Calculated properties

crystal; space group; functional; calculated smallest direct gap [eV]
MgCd2STe2; Imm2; TM; 1.251